Computed values

aqueous oxidation of the Si-Si bond of Si(AsH2)(SiH3)(OH)-SiH3 (a cluster model of silicon with arsenic) by H2O2, 3 more waters included explicitly, 1 mol dm⁻³ etchant, oxidation proceeds stepwise | LC-ωPBE-D3(BJ)/SMD//B3LYP-D4 (remark: this method missed its lab check; the change with temperature is unreliable) | log₁₀(k_TST/s⁻¹) per bond (80 °C, [etchant] = 1 M): -7.5
rupture by HF in an aqueous medium of the germanium-germanium bond in the GeH(SiH3)2-GeH3 cluster used to model SiGe, 3 additional explicit water molecules, 1 M etchant, direct pathway without adduct formation | LC-ωPBE-D3(BJ)/SMD//B3LYP-D4 (remark: this method missed its lab check; the change with temperature is unreliable; ωB97M-V's barriers for Ge and SiGe are far above those from measured etch rates) | log₁₀(k_TST/s⁻¹) per bond (80 °C, [etchant] = 1 M): -15.3
Si–N bond cleavage by HF together with H3O⁺ in the silicon nitride cluster model Si(NHSiH3)(NH2)2-NHSiH3 in aqueous solution, 1 M pre-complexed etchant, +3 explicit H2O, associative route | r2SCAN-D4/SMD//B3LYP-D4 (remark: this method missed its lab check; the change with temperature is unreliable; probably overstates the barrier, as another protonated group would leave first; ωB97M-V's Si-N barriers are far below those from measured etch rates) | log10 of the pseudo-first-order Eyring rate constant per bond in s⁻¹ at 80 °C and 1 mol/L preassociated etchant: 5.5
aqueous cleavage of the Si-N bond of Si(OSi(OH)3)(OH)2-NHSiH3 (a cluster model of nitride with silica on it) by water (helped by H3PO4), 3 additional explicit water molecules, 1 M etchant, associative mechanism | LC-ωPBE-D3(BJ)/SMD//B3LYP-D4 (remark: this method missed its lab check; the change with temperature is unreliable; ωB97M-V's Si-N barriers are far below those from measured etch rates) | log₁₀(k_TST/s⁻¹) per bond (80 °C, [etchant] = 1 M): 4.9 | log₁₀(k_TST/s⁻¹) per bond (160 °C, [etchant] = 1 M): 4.1